HISS predicts that Ag2InGaTe4 in I-42m has a mean electron mass of 0.10 m_e. PET-OMAD-S+D3(BJ) (machine-learned potential) predicts that half-Heusler TiIrAs (remark: without LO-TO splitting) has a top optical phonon of 264 cm-1.